Computed values

| formula | system | functional | remark | core-level W 4f7/2 binding energy (from the Fermi level, calibrated to one measured line) [eV] | core-level W 4f7/2 binding-energy shift (relative to the substrate's own line) [eV] |
|---|---|---|---|---|---|
| clean W(110) surface | surface W atom (bonded to H and 10 W, and to I of the adsorbate; 0.1 Å above the adsorbate-free surface's top heavy atom) beside reacted HI (split into I (on W) and H (on W)), coverage 0.88 per nm² | RPBE ΔSCF on r2SCAN+rVV10 geometries | its lab check passed, but had no case like this; other products may be lower | 31.35 | -0.04 |